{"compound": "K3AcI6", "space_group": "C2", "method": "r2SCAN+rVV10", "magnetic moment [μB/atom]": 0.00}
{"compound": "BaCa2F6", "space_group": "Immm", "method": "DFT-HSE06", "static dielectric constant": 9.1}
{"compound": "LiAuF4", "space_group": "C2/c", "method": "DFT-r2SCAN", "density [g/cm³]": 6.05, "energy above competing phases [meV/atom]": -92, "cohesive energy [eV/atom]": 3.34}
{"compound": "NaSnBr3", "space_group": "R3c", "method": "r2SCAN+rVV10", "density [g/cm³]": 3.91, "energy above competing phases [meV/atom]": 32, "cohesive energy [eV/atom]": 3.00}